With PET-OMat-S (machine-learned potential), we obtain for Ga6PAs3Sb2 (space group P3m1) a mean lattice thermal conductivity at 300 K of 12.50 W/(m K), a lattice thermal conductivity across the c axis at 300 K of 14.22 W/(m K), a lattice thermal conductivity along the c axis at 300 K of 9.072 W/(m K) and a mean lattice thermal conductivity at 300 K with a single isotope of each element of 12.72 W/(m K).
With HISS, we obtain for Cd2GeSiAs4 (space group I-42m) a volume of 24.2 Å³ per atom.
Calculations on RbMgAuTe2 (space group Cmme) with GW (G₀W₀@PBE) yield a calculated smallest direct gap of 3.161 eV.
With SCAN, we obtain for HfIr2Zn (space group Fm-3m) a density of states within about 0.2 eV of the Fermi level of 0.082 states/eV per atom.
Calculations on MgCd4O5 (space group I-4) (-0.75% uniaxial strain along [001]) with TASK yield a calculated band gap of 1.53 eV.
Calculations on SrCa5Te6 (space group C2/m) with HSE12+SOC yield a volume of 33.3 Å³ per atom.
Calculations on MgGa2SiN4 (space group I-42m) (+3% biaxial strain in the (001) plane) with r2SCAN meta-GGA yield a lattice constant a of 4.676 Å, a lattice constant c of 8.175 Å, a density of 4.605 g/cm³, a mean distance to the nearest neighbour of 1.854 Å, a shortest distance from Si to its first shell of neighbours of 1.757 Å and a longest distance from Si to its first shell of neighbours of 1.757 Å.
Calculations on NaBrF2 (space group P63/mmc) with HSE06+BSE yield a binding energy of the lowest direct exciton of 2.680 eV.
With DFT-LDA, we obtain for Ta3Tl (space group P4/mmm) (remark: without LO-TO splitting) a highest zone-center phonon frequency of 186 cm⁻¹.
With DFT-LDA, we obtain for aluminum diboride (space group P6/mmm) a volume of 8.3 Å³ per atom.
With r2SCAN meta-GGA, we obtain for NaLaVO4 (space group P4/nmm) (-1.5% uniaxial strain along [001]) (remark: not the ground state) a lowest optical phonon at the zone centre (negative if imaginary) of 68.14 cm⁻¹.
Calculations on vanadium dioxide(R) (+2% uniaxial strain along [110], other dimensions held) with DFT (PBEsol) yield a density of states within about 0.2 eV of the Fermi level of 0.520 states/eV per atom, a spin polarisation near the Fermi level of 82.96 %, a largest spin moment on one atom of 0.883 μB, an energy relative to the unstrained cell of 6.077 meV/atom and a uniaxial stress, positive in tension of 9.707 GPa.
With HSEsol+SOC, we obtain for Sr2Ru4Ge2AsP (space group Amm2) (+2% biaxial strain in the (100) plane, other dimensions held) an energy relative to the unstrained cell of 9.824 meV/atom and a mean in-plane stress, positive in tension of 4.125 GPa.
With DFT (PBEsol), we obtain for In4AlAs5 (space group I-4m2) a shear modulus (Hill average) of 28.41 GPa, a Young's modulus (Hill average) of 73.32 GPa, an elastic constant C11 of 102.4 GPa, an elastic constant C12 of 27.75 GPa, an elastic constant C13 of 45.78 GPa and an elastic constant C33 of 81.90 GPa.
Calculations on Mg3Au2Cu (space group Cmmm) with PET-OMat-S (machine-learned potential) (remark: without LO-TO splitting) yield a highest zone-center phonon frequency of 275 cm⁻¹.
Calculations on Hf2CS (space group R3m) with SevenNet-l3i5 (machine-learned potential) (remark: without LO-TO splitting) yield a highest zone-center phonon frequency of 614 cm⁻¹.
Calculations on AsSBr (space group P21/m) with rVV10 yield a mean electron effective mass of 0.27 electron masses.
Calculations on Gd2Ni2Si5Ge (space group Amm2) with HSE03 yield a volume of 16.2 Å³ per atom.
Experiment gives ZnS (P63mc) a band gap of 3.85 eV (4H). Calculations on 4H-zinc sulfide (space group P63mc) with HSE06 hybrid DFT yield a calculated band gap of 3.43 eV.
Calculations on Ni2PtMn (space group P4/mmm) (on the lattice of Ni2PtPd) with r2SCAN meta-GGA yield a density of states within about 0.2 eV of the Fermi level of 0.542 states/eV per atom, a mean Fermi velocity of 4.351 10⁵ m/s, a spin polarisation near the Fermi level of -33.45 % and a largest spin moment on one atom of 3.903 μB.
Calculations on Cd2SeS (space group P3m1) (3 + 3 superlattice) with PET-MAD-S 1.6+D3(BJ) (machine-learned potential) yield a lattice thermal conductivity across the c axis at 300 K of 4.682 W/(m K).
With r2SCAN meta-GGA, we obtain for Sc5Ga3N8 (space group R-3m) a mean electron effective mass of 0.47 electron masses.
With DFT (PBEsol), we obtain for La5YAu4Zn2 (space group I4mm) a density of states within about 0.4 eV of the Fermi level of 0.886 states/eV per atom, a shear modulus (Hill average) of 22.29 GPa, a Young's modulus (Hill average) of 60.28 GPa, a highest zone-centre vibration of the computed cell of 148.0 cm⁻¹, an energy of mixing from Y3Au2Zn and La3Au2Zn in the P4/mmm structure of 6.461 meV/atom and a Poisson's ratio (Hill average) of 0.352.
With TPSS, we obtain for BeCN2 (space group I-4m2) a mean electron effective mass of 0.73 electron masses.